DFT results

interstitial oxygen just below the Al/Rh-terminated (110) surface of RhAl, 1.3 oxygen atoms per nm², in the most stable of the sites lying up to 2.15 Å under the surface by rev-vdW-DF2 -> frequency ν of the softest of the three localized O modes with the host held fixed 89 cm^-1, frequency ν of the second stiffest of the three localized O modes with the host held fixed 485 cm^-1, highest of the three vibrational frequencies of O (host atoms fixed) 645 cm^-1